Relaxed structures from a DFT study of the reaction Cu(P(CH3)3)(Cp)* → Cu(Cp)* + P(CH3)3* on Al-terminated θ-CuAl2(001) precovered with 16.4 H per nm²

They can include metastable forms and reference structures, such as a clean host or a free molecule. Learned potentials proposed many of the starting structures, and made any amorphous part.

A slab (Al80Cu30H30), relaxed in rev-vdW-DF2 with the first 60 atoms held:
140
Lattice="13.5152 0 0 0 13.5152 0 0 0 27.5" pbc="T T F"
Al 2.275 0.068 6
Al 5.474 0.428 6
Al 13.447 2.275 6
Al 3.131 2.635 6
Al 7.681 2.771 6
Al 10.88 3.131 6
Al 5.338 4.978 6
Al 8.537 5.338 6
Al 13.087 5.474 6
Al 2.771 5.834 6
Al 10.744 7.681 6
Al 0.428 8.041 6
Al 4.978 8.177 6
Al 8.177 8.537 6
Al 2.635 10.384 6
Al 5.834 10.744 6
Al 10.384 10.88 6
Al 0.068 11.24 6
Al 8.041 13.087 6
Al 11.24 13.447 6
Cu 0 0 7.218
Cu 9.461 1.352 7.218
Cu 5.406 2.703 7.218
Cu 1.352 4.055 7.218
Cu 10.812 5.406 7.218
Cu 6.758 6.758 7.218
Cu 2.703 8.109 7.218
Cu 12.164 9.461 7.218
Cu 8.109 10.812 7.218
Cu 4.055 12.164 7.218
Al 3.987 0.924 8.435
Al 7.186 1.284 8.435
Al 11.736 1.419 8.435
Al 1.419 1.779 8.435
Al 9.393 3.627 8.435
Al 12.591 3.987 8.435
Al 3.627 4.122 8.435
Al 6.826 4.482 8.435
Al 1.284 6.33 8.435
Al 4.482 6.69 8.435
Al 9.033 6.826 8.435
Al 12.232 7.186 8.435
Al 6.69 9.033 8.435
Al 9.889 9.393 8.435
Al 0.924 9.529 8.435
Al 4.122 9.889 8.435
Al 12.096 11.736 8.435
Al 1.779 12.096 8.435
Al 6.33 12.232 8.435
Al 9.529 12.591 8.435
Cu 0 0 9.653
Cu 9.461 1.352 9.653
Cu 5.406 2.703 9.653
Cu 1.352 4.055 9.653
Cu 10.812 5.406 9.653
Cu 6.758 6.758 9.653
Cu 2.703 8.109 9.653
Cu 12.164 9.461 9.653
Cu 8.109 10.812 9.653
Cu 4.055 12.164 9.653
Al 0.029 2.241 10.717
Al 7.702 2.93 10.747
Al 10.83 3.177 10.655
Al 5.442 0.421 10.806
Al 3.167 2.564 10.765
Al 2.793 5.827 10.839
Al 10.723 7.69 10.839
Al 2.548 10.365 10.823
Al 5.836 10.675 10.843
Al 10.369 10.948 10.83
Al 8.075 13.014 10.846
Al 5.372 4.98 10.892
Al 8.569 5.479 10.902
Al 13.119 5.572 10.893
Al 0.468 8.101 10.908
Al 4.975 8.103 10.888
Al 8.114 8.535 10.893
Al 13.511 11.263 10.901
Al 2.274 13.495 10.867
Al 11.225 13.461 10.867
H 12.149 2.671 11.662
Cu 9.491 1.385 12.067
Cu 5.422 2.725 12.109
Cu 1.327 4.054 12.096
Cu 10.874 5.503 12.134
Cu 2.729 8.048 12.129
Cu 12.084 9.495 12.088
Cu 8.059 10.791 12.149
Cu 4.034 12.072 12.075
Cu 6.779 6.735 12.196
Cu 0.034 13.494 12.182
Al 7.121 1.144 12.807
Al 1.657 1.751 12.858
Al 9.464 3.695 12.889
H 13.184 8.697 12.945
Al 12.553 3.834 13.102
Al 3.528 4.135 13.097
Al 9.933 9.44 13.123
Al 4.055 9.915 13.114
H 4.685 13.131 13.059
Al 6.612 4.531 13.428
Al 1.508 6.217 13.353
Al 12.02 7.268 13.442
Al 6.209 11.985 13.412
Al 1.919 12.207 13.399
H 12.681 0.041 13.52
H 8.846 0.973 13.452
Al 8.962 6.487 13.49
Al 4.632 7.019 13.487
Al 7.032 8.876 13.488
H 1.129 10.662 13.534
Al 12.268 11.571 13.464
H 10.721 12.374 13.575
Al 11.456 1.446 13.656
H 4.343 5.374 13.821
H 5.395 9.284 13.838
H 13.469 6.54 13.946
H 9.279 8.123 13.886
H 6.76 0.035 13.997
H 2.802 1.243 13.994
H 8.212 3.805 13.973
Al 1.715 9.162 14.074
Al 9.216 11.789 14.081
Al 4.423 1.901 14.191
H 3.179 9.971 14.612
H 10.002 10.321 14.625
H 3.571 3.345 14.65
H 2.202 5.873 14.771
H 11.43 7.676 14.877
H 5.869 11.414 14.87
H 2.101 12.64 14.925
H 6.13 4.424 14.958
H 8.801 5.97 14.996
H 4.602 7.477 15.021
H 7.471 8.92 15.027
H 12.722 11.36 14.977
H 11.099 0.939 15.135
H 8.638 12.555 15.341
H 0.953 8.615 15.352
H 5.011 1.203 15.486
